With HSE06 ΔSCF on r2SCAN geometries, we obtain for an O atom (of a hydroxyl; neighbours Ga at 1.86 Å (which has 4 O), Ga at 1.93 Å (4 O); H at 0.997 Å; 1.0 Å from the defect) at interstitial H (charge +1; as a hydroxyl; nearest metals Ga at 2.4 Å, Ga at 2.5 Å, Zn at 2.9 Å, Zn at 3.1 Å and Ga at 3.2 Å) in low-density amorphous InGaZnO4 (5.24 g/cm³) (remark: a learned potential made the glass; without the cell's charged background, about 0.2 eV higher per unit of positive charge) an O 1s core-level binding energy shift relative to the O average in the defect-free film of 1.97 eV. With BEEF-vdW on rescaled rev-vdW-DF2 geometries, we obtain for substitutional Cu at a lattice site 4.6 Å below the stepped Ir(211) surface (remark: the same calculation in rev-vdW-DF2 missed its lab check on pure metals) a Cu_Ir defect formation energy with chemical potentials from solid Cu and solid Ir of 0.56 eV. Calculations on Ge-doped t-Hf0.5Zr0.5O2 (P42/nmc) with 3.12% cation substitution and 1.56% of O sites vacant, the vacancies left uncompensated (stress-free, one quasi-random Zr16Hf15GeO63 cell) with r2SCAN+rVV10 (remark: the tetragonal cell is distorted, and is tetragonal only on average) yield an average volume per cation of 33.41 Å3. Calculations on the gas-phase dissociative ionization e⁻ + TaCl4(OiPr) → TaCl4 + OiPr⁺ (rearranged) + 2 e⁻ with ωB97M-V//ωB97X-D3(BJ) (remark: not checked against measurements) yield a thermochemical threshold at 0 K of 9.68 eV.